Crystal & Symmetry & Case & Method & Result \\
\hline
In2GaAl3N6 & Cm & -1.6% uniaxial strain along [010] & PBEsol & d_max from In to its first coordination shell 2.164 Å; average Poisson strain 0.419 % \\
ordered Si₀.₁Ge₀.₉ & Imm2 & - & PBEsol & atomic volume 23.1 A^3/atom \\